crystal  method  remark  electron barrier [eV]  hole barrier [eV]
P4/nmm ZrSiS(001) on C2/c Rb2PaF7(20-1)  r2SCAN+rVV10 with HSE06 band edges  this method failed a lab check: a barrier's change between two metals on one substrate  0.43  5.50
P63/mmc Co(0001) on P63/mmc InGaO3(0001)  r2SCAN+rVV10 with HSE06 band edges  this method failed a lab check: a barrier's change between two metals on one substrate  1.08  2.22
Ge(001) covered by NbC  r2SCAN with HSE06 band edges  this method failed its lab check  0.57  0.08
CaF₂(111) with a Pm(0001) overlayer  r2SCAN+rVV10 with HSE06 band edges  this method failed a lab check: a barrier's change between two metals on one substrate; 4f levels left out  1.68  7.81